Computed values

| compound | space group | system | theory | remark | surface energy [J/m^2] |
|---|---|---|---|---|---|
| (11-20)-oriented Sc<sub>2</sub>TeSe surface | P6<sub>3</sub>/mmc, No. 194 | t<sub>film</sub> = 9.7 Å | r2SCAN meta-GGA | - | 0.88 |
| CaNbO3 | Pnma | (001) surface, 8.2 Å film | mBEEF | doubtful: it includes the strain energy of another functional's geometry | 1.20 |
| (100)-oriented MgZnO<sub>2</sub> surface | Pna2<sub>1</sub>, No. 33 | t<sub>film</sub> = 11.3 Å | DFT (PBEsol) | - | 1.21 |
| (110)-oriented Rh<sub>4</sub>Cu surface | I4/m, No. 87 | t<sub>film</sub> = 4.2 Å | HSE06 hybrid DFT | doubtful: it includes the strain energy of another functional's geometry | 2.70 |
| (100)-oriented YScSb surface | P4/nmm, No. 129 | t<sub>film</sub> = 8.6 Å | MACE-MPA-0 (machine-learned potential) | - | 1.00 |
| Cs2K2HgSb2 | R-3m | (11-20) surface, 12.2 Å film | HISS | doubtful: it includes the strain energy of another functional's geometry | 0.20 |
| (101)-oriented Fe<sub>5</sub>Al<sub>4</sub>Si surface | P4/mmm, No. 123 | t<sub>film</sub> = 5.5 Å | MACE-MPA-0 (machine-learned potential) | - | 2.13 |
| (0001)-oriented YGa<sub>3</sub> surface | R-3m, No. 166 | t<sub>film</sub> = 9.2 Å | PET-OMAD-S (machine-learned potential) | - | 0.93 |
| (010)-oriented Zr<sub>4</sub>Co surface | Ibam, No. 72 | t<sub>film</sub> = 18.9 Å | DFT (PBEsol) | - | 1.58 |
| (101)-oriented Zr<sub>4</sub>GaSi surface | P4/mcc, No. 124 | t<sub>film</sub> = 8.3 Å | DFT (PBEsol) | - | 2.03 |
| (100)-oriented AgAl<sub>3</sub> surface | Pmmn, No. 59 | t<sub>film</sub> = 8.7 Å | vdW-DF-cx | doubtful: it includes the strain energy of another functional's geometry | 1.27 |
| (110)-oriented Au<sub>3</sub>Sn<sub>2</sub>Ge<sub>2</sub> surface | C2/m, No. 12 | t<sub>film</sub> = 11.3 Å | HSE06 hybrid DFT | doubtful: it includes the strain energy of another functional's geometry | 0.48 |